1. monoclinic GeNbTe<sub>6</sub> (space group C2/m): r2SCAN+rVV10 surface energy of the lowest termination of the easiest face 0.19 J/m², work function of the lowest termination of the easiest face 4.41 eV
2. hexagonal zinc scandium nitride (ZnSc<sub>3</sub>N<sub>2</sub>) (space group P6<sub>3</sub>/mmc): r2SCAN meta-GGA surface energy of the lowest termination of the easiest face 1.65 J/m², work function of the lowest termination of the easiest face 4.01 eV
3. antiperovskite Y<sub>3</sub>TlC (space group Pm-3m): r2SCAN+rVV10 surface energy of the lowest termination of the easiest face 1.12 J/m², work function of the lowest termination of the easiest face 3.12 eV
4. hexagonal Sc<sub>5</sub>Sb<sub>3</sub>S (space group P6<sub>3</sub>/mcm): r2SCAN+rVV10 surface energy of the lowest termination of the easiest face 1.05 J/m²
5. hexagonal V<sub>4</sub>GaGeC<sub>2</sub> (space group P-6m2): r2SCAN meta-GGA surface energy of the lowest termination of the easiest face 1.52 J/m², work function of the lowest termination of the easiest face 5.50 eV
6. orthorhombic CuAsSe (space group Pnma): r2SCAN meta-GGA surface energy of the lowest termination of the easiest face 0.37 J/m²
7. cubic hafnium zirconium oxide (HfZr<sub>3</sub>O) (space group Pm-3m): r2SCAN meta-GGA surface energy of the lowest termination of the easiest face 1.42 J/m², work function of the lowest termination of the easiest face 2.90 eV
8. orthorhombic Gd<sub>2</sub>Ni<sub>2</sub>Al intermetallic (space group Immm): r2SCAN meta-GGA surface energy of the lowest termination of the easiest face 0.90 J/m², work function of the lowest termination of the easiest face 3.43 eV
9. Ni5Ga6 (space group Immm): r2SCAN meta-GGA surface energy of the lowest termination of the easiest face 1.19 J/m², work function of the lowest termination of the easiest face 4.83 eV
10. rock-salt LaAs (space group Fm-3m): r2SCAN+rVV10 surface energy of the lowest termination of the easiest face 0.77 J/m², work function of the lowest termination of the easiest face 3.85 eV
11. orthorhombic Sc<sub>6</sub>CoNi<sub>2</sub> intermetallic (space group Immm): r2SCAN meta-GGA surface energy of the lowest termination of the easiest face 1.12 J/m², work function of the lowest termination of the easiest face 3.36 eV
12. triclinic Y<sub>3</sub>Fe<sub>2</sub>Ru<sub>4</sub> intermetallic (space group P-1): r2SCAN+rVV10 surface energy of the lowest termination of the easiest face 1.60 J/m², work function of the lowest termination of the easiest face 3.32 eV